{"compound": "cubic Hg2Ni2SF6", "space_group": "Fd-3m", "method": "r2SCAN", "formation energy [eV per atom]": -1.77}
{"compound": "NaLiMg3Te4", "space_group": "P-43m", "method": "HSEsol", "formation energy [eV per atom]": -1.03}
{"compound": "hexagonal GdCo3B2", "space_group": "P6/mmm", "method": "r2SCAN", "formation energy [eV per atom]": -0.35}
{"compound": "tetragonal RbKCu2Se4", "space_group": "P4/m", "method": "r2SCAN", "formation energy [eV per atom]": -0.68}
{"compound": "Al3O3N", "space_group": "R-3m", "method": "HSE06", "formation energy [eV per atom]": -2.63}
{"compound": "YbNiH6", "space_group": "R-3m", "method": "r2SCAN", "formation energy [eV per atom]": -0.24}
{"compound": "tetragonal BaZnO2", "space_group": "I-42d", "method": "HSEsol", "formation energy [eV per atom]": -2.09}
{"compound": "Ti3SbH", "space_group": "P63/mmc", "method": "r2SCAN", "formation energy [eV per atom]": -0.46}
{"compound": "LiMnFeF6", "space_group": "P321", "method": "r2SCAN+U", "formation energy [eV per atom]": -2.88}
{"compound": "Li2AgPb", "space_group": "F-43m", "method": "r2SCAN", "formation energy [eV per atom]": -0.30}
{"compound": "monoclinic K2FeVO5", "space_group": "C2", "method": "r2SCAN+U", "formation energy [eV per atom]": -2.13}
{"compound": "orthorhombic NbMnP", "space_group": "Pnma", "system": "non-spin-polarized", "method": "PBE", "formation energy [eV per atom]": -0.82}
{"compound": "tetragonal Cs2CoPdF6", "space_group": "P4/mmm", "method": "r2SCAN+U", "formation energy [eV per atom]": -2.38}
{"compound": "A-site-ordered perovskite CaCu3Mn4O12", "method": "r2SCAN+U", "formation energy [eV per atom]": -1.73}
{"compound": "CeCrB4", "space_group": "Cmmm", "method": "r2SCAN", "formation energy [eV per atom]": -0.59}
{"compound": "cubic HfRhPb", "space_group": "F-43m", "method": "r2SCAN", "formation energy [eV per atom]": -0.49}
{"compound": "tetragonal RaBaCd4As4", "space_group": "P4/mmm", "method": "HSEsol", "formation energy [eV per atom]": -0.69}
{"compound": "monoclinic Na2CoAlO4", "space_group": "C2/m", "method": "r2SCAN+U", "formation energy [eV per atom]": -2.20}
{"compound": "tetragonal KBa4Sb3O", "space_group": "I4/mcm", "method": "PBE", "formation energy [eV per atom]": -1.35}
{"compound": "orthorhombic Ca2BN2Cl", "space_group": "Pnma", "method": "r2SCAN", "formation energy [eV per atom]": -1.76}
{"compound": "tetragonal Cs2AgHgF6", "space_group": "P4_2/mnm", "method": "r2SCAN", "formation energy [eV per atom]": -2.14}
{"compound": "CaPd2Ge2", "space_group": "I4/mmm", "method": "r2SCAN", "formation energy [eV per atom]": -0.73}
{"compound": "Cs2MgVCl6", "space_group": "P-3m1", "method": "r2SCAN+U", "formation energy [eV per atom]": -2.11}
{"compound": "monoclinic Na2CdO2", "space_group": "P2_1/c", "method": "r2SCAN", "formation energy [eV per atom]": -1.29}
{"compound": "rhombohedral Ba2SrY4O9", "space_group": "R3", "method": "BEEF-vdW", "formation energy [eV per atom]": -3.28}
{"compound": "triclinic Tm4Nb2O11", "space_group": "P-1", "method": "PBE", "formation energy [eV per atom]": -3.27}
{"compound": "monoclinic Li2CO3", "method": "r2SCAN+D4", "formation energy [eV per atom]": -2.05, "measured": "formation enthalpy = -1215 kJ/mol, or -2.099 eV/atom (monoclinic, 298 K)"}
{"compound": "IrOsO4", "space_group": "Cmmm", "method": "r2SCAN", "formation energy [eV per atom]": -1.03}
{"compound": "orthorhombic Nb2Mn4Si5", "space_group": "Ibam", "method": "r2SCAN", "formation energy [eV per atom]": -0.51}
{"compound": "Y2O3", "space_group": "R-3c", "method": "r2SCAN", "formation energy [eV per atom]": -3.82, "measured": "Y2O3 (Ia-3): formation enthalpy = -1906 kJ/mol (298 K)"}
{"compound": "InO(OH)", "space_group": "Pmn21", "method": "PBE", "formation energy [eV per atom]": -1.37}
{"compound": "tetragonal Mn3Pt", "space_group": "P-4m2", "method": "r2SCAN", "formation energy [eV per atom]": -0.47}